DFT results

## Cu3Mn2VO6 [Cm]
PBE+U results
ΔHf: -1.6 eV per atom

## PbGe3 [P3m1, trigonal]
SCAN results
remark: doubtful: it includes the strain energy of another functional's geometry
ΔHf: 0.2 eV per atom

## ZrSn4Se10 [P-3m1, trigonal]
MACE-MPA-0+D3(BJ) (machine-learned potential) results
ΔHf: -0.6 eV per atom

## Al5C3N [P63mc]
PBEsol results
ΔHf: -0.4 eV per atom